Computed values

Fe3O4 (space group I41/amd) / r2SCAN+U / computed smallest direct gap 1.52 eV
tetragonal CaYAlO<sub>4</sub> (space group I4mm, tetragonal) / DFT-HSE06 / computed smallest direct gap 5.78 eV / ρ<sub>calc</sub> 4.69 g/cm³
matlockite-type BaIF / PBE0 / computed smallest direct gap 5.74 eV / computed band gap including spin-orbit coupling 5.37 eV / ρ<sub>calc</sub> 5.30 g/cm³ / ΔE vs. competing phases -42 meV atom⁻¹; vs lab value: BaIF (P4/nmm): density 5.45 g/cm³ (Eu-doped)
monoclinic Ba<sub>2</sub>YBiO<sub>6</sub> (space group C2/m, monoclinic) / DFT-HSE06 / computed smallest direct gap 3.74 eV
BaAuRuO5 (space group Imma) / DFT-r2SCAN / computed smallest direct gap 0.24 eV
tetragonal K<sub>2</sub>Na<sub>2</sub>SiSe<sub>4</sub> (space group P-4, tetragonal) / DFT-HSE06 / computed smallest direct gap 3.15 eV
Rb3VO4 (space group Pmn21) / DFT-HSE06 / computed smallest direct gap 4.78 eV
Li7Ag2Bi3 (space group Imm2) / DFT-HSE06 / computed smallest direct gap 0.16 eV
triclinic Rb<sub>2</sub>CuP<sub>3</sub>S<sub>9</sub> (space group P1, triclinic) / DFT-r2SCAN / computed smallest direct gap 2.40 eV
RbTaS3 (space group Pnma) / DFT-HSE06 / computed smallest direct gap 1.88 eV
RbBiF6 (space group R-3) / DFT-HSE06 / computed smallest direct gap 5.41 eV
orthorhombic Cs<sub>2</sub>RbHgF<sub>5</sub> (space group Pmc2<sub>1</sub>, orthorhombic) / DFT-HSE06 / computed smallest direct gap 4.06 eV
tetragonal Bi<sub>4</sub>Th<sub>3</sub>O<sub>8</sub>S<sub>4</sub> (space group I4/mmm, tetragonal) / DFT-HSE06 / computed smallest direct gap 1.30 eV
cubic NbOsSb (space group F-43m, cubic) / DFT-HSE06 / computed smallest direct gap 2.25 eV
orthorhombic CrO<sub>3</sub> (space group Pnma, orthorhombic) / DFT-HSE06 / computed smallest direct gap 3.54 eV; vs lab value: CrO3 (Ama2): optical gap 2.0 eV (crystalline)
Ac2Mg3P4 (space group P-6m2) / r2SCANh / computed smallest direct gap 1.74 eV / ρ<sub>calc</sub> 4.60 g/cm³ / ΔE vs. competing phases 68 meV atom⁻¹
rhombohedral CsAl<sub>2</sub>F<sub>6</sub> (space group R-3m, rhombohedral) / DFT-r2SCAN / computed smallest direct gap 4.29 eV
monoclinic In(OH)<sub>3</sub> (space group Cc, monoclinic) / DFT-HSE06 / computed smallest direct gap 4.70 eV; vs lab value: In(OH)3 (Im-3): band gap 5.15 eV
monoclinic Na<sub>2</sub>La<sub>2</sub>O<sub>2</sub>Br<sub>5</sub> (space group C2/m, monoclinic) / DFT-HSE06 / computed smallest direct gap 3.75 eV
K2NaTlAs2 (space group Ibam) / HSEsol / computed smallest direct gap 0.89 eV / ρ<sub>calc</sub> 4.30 g/cm³
monoclinic NiPS (space group P2/c, monoclinic) / DFT-HSE06 / computed smallest direct gap 1.79 eV
Li2TiO3 (space group C2/m) / DFT-HSE06 / computed smallest direct gap 4.78 eV
Sr3NCl3 (space group Pm-3m) / DFT-HSE06 / computed smallest direct gap 2.10 eV
orthorhombic Sr<sub>2</sub>AgAuP<sub>2</sub> (space group Pmma, orthorhombic) / DFT-HSE06 / computed smallest direct gap 0.35 eV